DFT results

formula; symmetry; case; method; remark; result
monoclinic C26H12Br4FeO2S12; C2/c; -; r²SCAN; -; calculated band gap 0.0 eV
monoclinic Li2CdGeSe3Te; Cm; -; PET-MAD-S 1.6 (machine-learned potential); -; "shear modulus (Hill average) 14.94 GPa; Young's modulus (Hill average) 39.09 GPa; Poisson's ratio (Hill average) 0.308; longitudinal speed of sound in a polycrystal 3.463 km/s; transverse speed of sound in a polycrystal 1.824 km/s; elastic Debye temperature 204.8 K"
trigonal Sn5SiGe6; P3m1; (0001) in-plane biaxial strain of -2%; AM05; -; "density of states within about 0.4 eV of the Fermi level 0.097 states/eV per atom; energy relative to the unstrained cell 8.956 meV/atom; mean in-plane stress, positive in tension -2.653 GPa"
orthorhombic CsMg2Hg2As3; Pmmm; -; r2SCAN+D3(BJ); doubtful: it includes the strain energy of another functional's geometry; formation energy -0.5 eV per atom
tetragonal BaMn2As2O; P4/mmm; 120-degree spiral spin configuration; GGA-PBEsol; -; net magnetic moment 0.0 μB per atom
hexagonal ReIr3; P63/mmc; -; DFT-LDA; doubtful; density of states within about 0.2 eV of the Fermi level 0.784 states/eV per atom
Ti2CN; C2/m; +3% uniaxial strain along [100]; OFR2; -; density of states within about 0.2 eV of the Fermi level 0.335 states/eV per atom
rhombohedral V3Cr2; R-3m; in the unit cell of V3Mo2; DFT-LDA; -; calculated band gap 0.0 eV
hexagonal UCuSn; P63/mmc; (0001) in-plane biaxial strain of +3%; GGA-PBEsol; -; strain normal to the (0001) plane -2.539 %
Pt6Al; R-3; -; EAM (force field); -; "elastic constant C11 211.4 GPa; elastic constant C12 152.6 GPa; elastic constant C13 130.5 GPa; elastic constant C33 254.7 GPa; elastic constant C44 -5.20 GPa"
alpha-SrSiO3; C2/c; -; GGA-PBEsol; doubtful; hole mass (harmonic mean over directions) 3.854 m_e
Mo3WTe2S2Se4; Pm; -; r2SCAN+rVV10; -; calculated smallest direct gap 0.568 eV